When a neutral native Sn interstitial in calcium tin oxide [P2₁/c] (40-atom cell) is calculated with HSE, the calculated gap between the highest occupied and lowest unoccupied levels is 1.692 eV.

We ran SOGGA on a neutral U vacancy in URh2Si2 [Fmmm] (30-atom cell) and found that its DOS within ~0.4 eV of E_F is 1.387 states/eV per atom, its spin polarization near E_F is 5.27 %, its M_tot per cell is 2.119 μ_B and its largest atomic spin magnetic moment is 1.801 μ_B.